Task: estimate the DFT (PBEsol) result for RhNi₃ (space group #139).
Answer: bulk modulus 237 GPa

Q: What does PET-OMAD-S (machine-learned potential) give for ordered Ga₀.₅Sc₀.₅YN₂ (space group #8)?
A: The volume is 12.5 Å³/atom.

Task: estimate the hybrid DFT (HSE06) result for SbAuNiSn (space group #156).
Answer: computed band gap 0.00 eV

Task: estimate the DFT (PBEsol) result for Sc2SbTe (space group R3m).
Answer: lowest optical phonon at the zone centre (negative if imaginary) 108.0 cm⁻¹, resistivity from phonons at 300 K (in the basal plane) 37.04 μΩ cm, resistivity from phonons at 300 K (along c) 100.7 μΩ cm, electron-phonon coupling constant λ 0.304 and electrons' mean free path at 300 K 4.594 nm